Calculated properties

Ta5Rh29Pt6 (P-6m2) was studied in PBEsol, where its atomic volume equals 14.1 Å³/atom. ThPd8 (#139) was studied in r2SCAN, where its atomic volume equals 16.5 Å³/atom. Ba4Zn4Ge19 (#121) was studied in r2SCAN, where its atomic volume equals 22.9 Å³/atom. Within rev-vdW-DF2, TiMoTe (#129) is found to have an atomic volume of 19.9 Å³/atom. Within B3LYP, LiY7Cu16O32 (#3) is found to have an atomic volume of 11.1 Å³/atom. Pb15PtS32 (I4) was studied in HSE06, where its atomic volume equals 24.1 Å³/atom. V2MoRu (#225) was studied in r²SCAN+rVV10, where its atomic volume equals 13.7 Å³/atom. InGaTeSe (#187) was studied in HSE06, where its atomic volume equals 32.9 Å³/atom.